Computed values

polar orthorhombic HfO2 (Pca2_1), interstitial titanium, in the lowest-energy configuration along its migration path
functional: PBEsol
remark: not checked against measurements
lowest eigenvalue of the elastic dipole tensor in charge state +4, with the Fermi level at the VBM (positive for lattice expansion): 16.4 eV
intermediate principal value of the elastic dipole tensor (positive = expansive) for charge state +4, Fermi level at the VBM: 24.7 eV
largest elastic dipole eigenvalue at charge +4, Fermi energy at the valence-band maximum (positive if the lattice expands): 44.6 eV